Computed values

[PET-MAD-S 1.6 (machine-learned potential)] AuPd2Zn (P4/mmm): bulk modulus = 141 GPa
[PET-MAD-S 1.6 (machine-learned potential)] I2Pb3S2 (C2/m): bulk modulus = 19 GPa
[PBEsol] CoInSn (P4/nbm), 2/2 SL: bulk modulus = 89 GPa
[MACE-MPA-0 (machine-learned potential)] GaNb2O8Sc (P2), 1/1 SL: bulk modulus = 167 GPa
[PBEsol] Co4TiZr (F-43m): bulk modulus = 219 GPa
[PET-OMAD-S (machine-learned potential)] Ag4Pd (Immm): bulk modulus = 127 GPa
[PBEsol] GaRuSc (Imma): bulk modulus = 151 GPa
[PET-OMat-S (machine-learned potential)] BCMn4 (Pbcm), 2/2 SL: bulk modulus = 249 GPa
[PET-MAD-S 1.6+D3(BJ) (machine-learned potential)] ZnAs2 (I4122): bulk modulus = 52 GPa [observed: ZnAs2 (P21/c): bulk modulus 56 GPa]
[PBEsol] HfRuSi (P-6m2): bulk modulus = 200 GPa
[PET-OMat-S (machine-learned potential)] Ta4Al3Si3 (P2/m), 1 + 1 superlattice: bulk modulus = 154 GPa
[PET-MAD-S 1.6 (machine-learned potential)] Ge2Ta3Ti3 (R-3), 2/2 SL: bulk modulus = 134 GPa
[PET-OMat-S (machine-learned potential)] GePd2Pt2Si (P4/nmm), 2/2 SL: bulk modulus = 166 GPa
[PET-MAD-S 1.6 (machine-learned potential)] B4VW (Pmma), 2/2 SL: bulk modulus = 252 GPa
[Stillinger-Weber (force field)] Hg5SSeTe4Zn (P3m1), 1/1 SL: bulk modulus = 49 GPa
[PBEsol] TaV4Zr (Pmma), 2/2 SL: bulk modulus = 175 GPa
[WC] zinc-blende GeSi: bulk modulus = 82 GPa
[PET-OMAD-S (machine-learned potential)] CHfTi (R-3m), 2/2 SL: bulk modulus = 127 GPa
[PET-OMat-S (machine-learned potential)] CoCu6IrNiPt (Pm), 1/1 SL: bulk modulus = 172 GPa
[PET-OMat-S (machine-learned potential)] Co4ZrTiSi4 (P4/mmm), 1 + 1 superlattice: bulk modulus = 174 GPa
[MACE-MPA-0 (machine-learned potential)] Al2Mg4NiPd (P-3m1), 2/2 SL: bulk modulus = 74 GPa
[PET-OMAD-S (machine-learned potential)] HfRuSc (Pmmm), 1/1 SL: bulk modulus = 110 GPa
[r2SCAN] BaMgSr2 (P4mm): bulk modulus = 14 GPa
[MACE-MPA-0 (machine-learned potential)] AlCr5GaMo (P-4m2), 2/2 SL: bulk modulus = 182 GPa
[PET-OMat-S (machine-learned potential)] alpha-Pt2Si: bulk modulus = 205 GPa
[MACE-MPA-0 (machine-learned potential)] K2BiSbS2Te2 (P21/m), 2 + 2 superlattice: bulk modulus = 23 GPa
[PET-OMat-S (machine-learned potential)] HfN2Zr (P63/mmc): bulk modulus = 237 GPa
[SevenNet-0 (machine-learned potential)] AuNi8Sc2Zn (P-4m2), 1/1 SL: bulk modulus = 165 GPa
[PET-MAD-S 1.6 (machine-learned potential)] AuIn3Pt (P2/c), 2/2 SL: bulk modulus = 70 GPa
[SevenNet-l3i5 (machine-learned potential)] Ge2Ni2Zr (I4/mmm): bulk modulus = 152 GPa
[PBEsol+D3] CMg2 (Fm-3m): bulk modulus = 100 GPa [observed: bulk modulus 87 GPa (cubic)]
[PET-MAD-S 1.6 (machine-learned potential)] Sc4SnGeS2 (P2/m), 1 + 1 superlattice (remark: doubtful: it relaxed to a cell whose proportions differ from the given one's by over 8%): bulk modulus = 76 GPa